First-principles data

With r²SCAN, we obtain for AsNbO4 (Pnna) an E_f of -2.16 eV/atom.
Calculations on RbLaRu2O6 (P4/mmm) with optB86b-vdW (remark: doubtful: it includes the strain energy of another functional's geometry) yield an E_f of -1.92 eV/atom.